Simulation summary

We ran r2SCAN on monoclinic La3Ni4Sn2 [C2/m] and found that its second-order elastic constant C11 is 98.8 GPa, its second-order elastic constant C12 is 66.6 GPa, its second-order elastic constant C13 is 68.2 GPa, its second-order elastic constant C22 is 132 GPa, its second-order elastic constant C23 is 70.0 GPa and its second-order elastic constant C33 is 100 GPa.